Computed values

V₂CSb (P6₃/mmc, hexagonal)
functional: HISS
V/N: 13 Å³ per atom

Ta₂SnSe₄ (Imm2, orthorhombic)
functional: r2SCAN meta-GGA
longest Sn–neighbour distance in the first coordination sphere: 3.456 angstrom

CaAuAs (P4/nmm, tetragonal)
functional: PET-OMAD-S (machine-learned potential)
bulk modulus K: 63 GPa

Ru₂RhNi₂Ga₅ (R3̄m, rhombohedral), under uniaxial strain of -1% in the [0001] direction
functional: r2SCAN meta-GGA
near-Fermi-level density of states (DOS, window half-width ≈ 0.2 eV): 0.382 states/eV per atom
energy difference ΔE with respect to the unstrained lattice: 1.018 meV per atom
uniaxial normal stress (compression negative): -2.505 GPa

Mg₂PbHg₄Se₇ (R3m, rhombohedral), pressure: 1 GPa
functional: HSE06 hybrid DFT
a-axis lattice constant: 4.316 angstrom
cell parameter along the c axis: 76.16 angstrom
crystal density: 6.532 g/cm^3
mean nearest-neighbour (NN) spacing: 2.637 angstrom
shortest Pb nearest-neighbour distance: 2.868 angstrom
longest Pb–neighbour distance in the first coordination sphere: 3.113 angstrom

YZrGe (P4/nmm, tetragonal)
functional: r2SCAN meta-GGA
crystal density: 6.024 g/cm^3
mean nearest-neighbour (NN) spacing: 2.984 angstrom
a-axis lattice constant: 4.195 angstrom
cell parameter along the c axis: 7.921 angstrom
mean Zr-site bond distance (CN = 8): 2.961 angstrom

ZnV₂O₄ (I4₁/amd, tetragonal), pressure: 6 GPa
functional: BEEF-vdW
net spin moment: 0.0 μ_B/atom

TlYbSe2 (P63/mmc), on the lattice of CsYbSe2
functional: HSE06 hybrid DFT
me*: 0.94 m0